Computed values

Ge2SiN4 (P21/m, No. 11)
functional: GGA-PBE
average volume per atom: 12.0 Å³/atom

BiSeCl (Pnma), +2.25% shear strain between [010] and [001]
functional: PBE+D3(BJ)
conduction-band effective mass: 0.34 m0